Calculated properties

Crystal, Symmetry, Theory, Shear modulus G [GPa], Young's modulus [GPa], expt.
Ag8Cu8Hg8FeGe7S32, I-4, r2SCAN meta-GGA, 20, 55, -
PdScP, Pnma, r2SCAN meta-GGA, 75, 192, -
Sn₁₆In₃₁AuS₁₆, P1, r²SCAN+rVV10, 17, 45, -
W5Si3-type pentavanadium trisilicide, -, r2SCAN meta-GGA, 135, 331, "shear modulus 101 GPa, Young's modulus 257 GPa (D8m)"
TbAsTe, Pnma, r2SCAN meta-GGA, 40, 99, -
Zn₄Pt₂Pr, P4₂/mnm, r2SCAN meta-GGA, 28, 79, -
Cu₂C₃Se₃, P1̄, r2SCAN meta-GGA, 20, 52, -
BaSr3, Pm-3m, DFT (PBEsol), 6, 16, -